Computed values

SiOCN (amorphous, 11 at% H, model formula Si40O40N18C10H14), reaction Si-N + NH3 → Si-NH2 + H-N of one molecule with one Si-N bond, at one 1.75 Å bond picked for a low transition state and for a low product, with the attacked Si bonded to 2 O and 2 N, and the leaving N to 3 Si at angles of 125° and 126° to the bond by transition-state theory on r²SCAN+rVV10 (remark: not checked against measurements; the glass is a bond-switching model; no tunnelling or back reaction) => log10 prefactor (s⁻¹, incl. ZPE term, 900 °C) 10.5
regular O atom near the a-HfO2/a-InGa3Zn2O8 interface, 2.0 Å into the amorphous HfO2 from interface 1, total charge +1, reaction: O-H → H on another O, sought towards the channel's middle by HISS (remark: one path at one site in one model; the reactants have a lower arrangement; the products have a lower arrangement; not checked against measurements) => energy of reaction (final minus initial state) -0.56 eV